First-principles data

uncovered (111) face of CoSi2 with a terminal silicon–cobalt–silicon trilayer, surface Si atom (bonded to 3 Co and 3 Si, and to N of the adsorbate; 0.1 Å below the adsorbate-free surface's top heavy atom) beside intact adsorbed benzotriazole, surface coverage 0.91 nm⁻² by r2SCAN+rVV10 => length of the shortest silicon–cobalt bond 2.20 Å, maximum Si–Co bond length 2.38 Å, smallest bonded Si–Si distance 2.48 Å, d_max(Si–Si) 2.59 Å, bond length between surface Si and adsorbate N 1.86 Å